Formula  Space group  Functional  Result
ZnO₂  Fm3̄m  TASK  average DOS within approximately ±0.2 eV of the Fermi level 1.145 states/eV per atom; mean carrier speed at the Fermi energy 3.107 10⁵ m/s
Ti₂IrRh₅  I4/mmm  LAK  average DOS within approximately ±0.2 eV of the Fermi level 0.827 states/eV per atom
K2NiF4-type Ca₂SiO₄  -  PBEsol  hole conductivity effective mass (directional harmonic mean) 1.114 m_e
In₂P₂SnO₈  P3̄  r2SCAN+rVV10  a 4.877 angstrom; c 9.857 angstrom; density 4.402 g/cm3; ⟨dNN⟩ 1.772 angstrom